DFT results

monoclinic hafnia, pair made of a Sn dopant on a Hf site and a Mg dopant on a Hf site, charge -1, spin 1/2, about C1 symmetry, nucleus: Hf with 7 O at 2.03 to 2.21 Å, 2.17 Å from the atom with the most spin; r2SCAN on HSE06 geometries (remark: this charge is never the stable one); net unpaired spin inside the atomic Voronoi polyhedron: -0.013 electrons
germanium, substitutional Cd, at the measured lattice, charge -1, spin 1/2, about Cs symmetry, nucleus: Ge with 4 Ge at 2.43 to 2.46 Å, 6.28 Å from the atom with the most spin; PBEsol on HSE06 geometries (remark: probably depends on the cell's size; sensitive to the k-mesh); net unpaired spin inside the atomic Voronoi polyhedron: 0.013 electrons